DFT results

With r2SCAN molecular dynamics, we obtain for the recoil ejection of Hf from the surface of initially bare monoclinic HfO2(-111), then modified (O replaced by 2 Br: 3.1 per nm²) (kick along the outward normal to the Hf atom, which has 5 Hf-O and 2 Hf-Br bonds to the surface and lies 2.43 Å below the highest atom, 1.31 nm² cell at 0 K) (remark: not checked against measurements; may be off, as the trajectory didn't conserve energy well) an estimated kinetic energy of outward center-of-mass motion of escaped HfBr2O for a recoil of 18.24 eV of 1.31 eV.